[r2SCAN-D4/SMD//B3LYP-D4 with no outer waters and a literature proton hydration energy] [TiF4(H2O)2](aq) + e⁻ ⇌ [TiF4(H2O)2]⁻(aq) (remark: the same calculation in ωB97M-V/SMD missed its lab check; the method's mean absolute error on like measurements is 0.26 V): standard reduction potential vs SHE = -1.17 V
[ωB97M-V/SMD//B3LYP-D4 with 12 explicit outer waters] aqueous half-reaction [Ir(NH3)2(H2O)4]⁴⁺ + e⁻ ⇌ [Ir(NH3)2(H2O)4]³⁺ (remark: the method's mean absolute error on like measurements is 0.19 V; a species often fell apart among outer waters): standard reduction potential vs SHE = 2.14 V
[ωB97M-V/C-PCM//B3LYP-D4 with no outer waters and a literature proton hydration energy] one-electron reductive loss of 2 H2O from aqueous [CuF3(H2O)3] giving [CuF3(H2O)]⁻ (remark: the same calculation in ωB97M-V/SMD missed its lab check): standard reduction potential vs SHE = 2.70 V
[r2SCAN-D4/SMD//B3LYP-D4 with no outer waters] aqueous [WF4(OH)(H2O)] + H⁺ + e⁻ ⇌ [WF4(H2O)2] (remark: the same calculation in ωB97M-V/SMD missed its lab check; the method's mean absolute error on like measurements is 0.26 V): standard reduction potential vs SHE = -0.61 V